Calculated properties

formula; symmetry; method; reflectivity (450 nm) [%]; reflectivity (550 nm) [%]; reflectivity (633 nm) [%]; reflectivity (650 nm) [%]
TiCuZn2; F-43m; DFT-r2SCAN; 37; 43; 44; 45